Simulation summary

Crystal	Space group	Theory	Birefringence	Refractive index
AuGeSc2Te5	P2/m, No. 10	r²SCAN, of the electrons alone, at long wavelengths	1.127	3.717